Simulation summary

formula & symmetry & system & method & remark & result \\
\hline
O3 V1 Y1 & #221 & - & r2SCAN & - & density of states within about 0.2 eV of the Fermi level 0.620 states/eV per atom; spin polarisation near the Fermi level 95.92 % \\
C1 Ge4 Sn1 & #8 & ε_[001] = -1%, uniaxial & r2SCAN & - & longest distance from C to its first shell of neighbours 2.208 Å; mean transverse strain 0.297 % \\
antimony(III) fluoride & #40 & - & LDA & - & calculated smallest direct gap 4.534 eV \\
Hf2ZrSn2Se10 & P-3m1 & +2% biaxial strain in the (0001) plane & r2SCAN & - & calculated smallest direct gap 1.393 eV \\
Co2GaGe & Fm-3m & - & WC & - & volume 11.8 Å³ per atom \\
CaTl2Se2O8 & R-3m & - & LAK & - & calculated smallest direct gap 4.852 eV \\
C$_6$H$_9$N$_5$Pd & #2 & under 8 GPa & r2SCAN+D3(BJ) & - & longest distance from H to its first shell of neighbours 1.088 Å; change in volume -20.08 % \\
Al3 Ni1 Y1 & #62 & ε_[010] = +1.5%, uniaxial & PET-OMAD-S (machine-learned potential) & - & volume 17.2 Å³ per atom \\
tin(II) sulfide & #44 & +2% strain along the [001] axis, no transverse cell relaxation & rev-vdW-DF2 & doubtful: the cell may not be fully relaxed & mean distance to the nearest neighbour 2.897 Å; shortest distance from Sn to its first shell of neighbours 2.897 Å; longest distance from Sn to its first shell of neighbours 2.952 Å \\
Co1 Ni1 Pt4 & #129 & +3% [110]/[001] shear strain & PET-OMat-S (machine-learned potential) & - & energy relative to the unstrained cell 3.878 meV/atom; shear stress 2.938 GPa \\
As1 Hg1 P1 & #160 & - & OFR2 & - & hole mass (harmonic mean over directions) 0.272 m_e \\
Fe2 Ge1 Mn2 Sc4 Si3 & #6 & biaxially strained by +3% in the (010) plane & vdW-DF2 & - & magnetic moment 0.53 μB per atom \\